Cd2Sn2SbP3 [C2] was studied in phonons at Γ and the response to a field (r2SCAN), where its DC dielectric constant specified in the AMSET settings equals 15.4 and its effective polar optical phonon energy equals 33 meV.

ScCrTeO6 [P-31c, No. 163] was studied in Boltzmann equation in the hybrid HSE06 (remark: without scattering by spins), where its κL anisotropy (max/min) at 300 K from the HSE06 phonon BTE equals 1.44, its LTC in the most thermally resistive direction at 300 K from the phonon Boltzmann equation at the HSE06 level equals 10.55 W/(m K) and its Tr(κph)/3 at 300 K at the HSE06 level equals 13.66 W/(m K).

MgBeSi2P4 [I-4] was studied in AMSET without the carriers' screening of phonons (r2SCAN's bands fitted to HSE06's, with spin-orbit coupling), where its relative contribution of polar optical phonons to hole scattering in the pure crystal at 900 K equals 81 %, its p-type power factor anisotropy at 900 K (AMSET, best-axis peak over worst-axis value at the same doping) equals 1.1, its peak thermoelectric power factor (PF) for holes along the most favorable axis calculated with AMSET at 900 K equals 44.1 μW/(cm K²), its AMSET electrical conductivity at 900 K for a hole concentration of 10¹⁹ cm⁻³ equals 23 S/cm and its hole drift mobility μ computed using AMSET at a carrier density of 10¹⁹ cm⁻³ and 900 K equals 14 cm² V⁻¹ s⁻¹.

barite-type barium manganate(VI) was studied in HSE06, where its computed smallest direct band-gap energy Eg,dir equals 1.85 eV.

Within r2SCAN, MAB phase manganese aluminium boride is found to have a TD-DFT optical penetration depth δp at λ = 30.4 nm of 33.8 nm, a TD-DFT optical penetration depth δp at λ = 58.4 nm of 8.9 nm, a R(30.4 nm) from TDDFT of 0.51 % and a R(58.4 nm) from TDDFT of 23.0 %.

PrGeSi [Imma, No. 74] was studied in r2SCAN, where its width of the photon-energy interval showing hyperbolic behaviour equals 0.00 eV, its C* equals 4, its lightness L* equals 81, its a* equals 1, its CIE 1976 colour parameter b* equals 4 and its plasma energy (minimum over polarisation directions) equals 4.28 eV.

Li8CaZn4 [I4/mmm] was studied in phonons alone in PBEsol, at 300 K, where its 300 K mean free path of conduction electrons equals 7.8 nm.

KScW2O8 [C2/m] was studied in r2SCAN with independent particles and HSE06's gap, at 589 nm, where its birefringence Δn at 589 nm for a photon energy below the direct gap equals 0.032 and its sub-direct-gap refractive index n(589 nm) equals 2.18.

Within r2SCAN, MgCoNi [Amm2, No. 38] is found to have a modulus of elasticity in shear of 61 GPa and a modulus of elasticity of 158 GPa.

CaRuO4 [P-1, No. 2] (double counting: following, bands: r2scan, kelvin: 600) was studied in r2SCAN+DMFT at 600 K, where its sensitivity of the electrical resistivity to a factor-of-ten decrease in the assumed scattering rate equals 9 %, its thermoelectric power factor S²σ of the paramagnetic phase at 600 K from DMFT equals 0.2 μW/(cm K²) and its κe(600 K) from paramagnetic DMFT equals 0.7 W/(m K).

Within r2SCAN, Y2IrGa [P21/m] is found to have a K0 of 87 GPa.

Within r2SCAN+D4, with independent particles, CdI2-type rhodium ditelluride is found to have an optical constant k of the film at 248 nm of 1.99 and a thin-film refractive index (n) at λ = 248 nm of 1.31.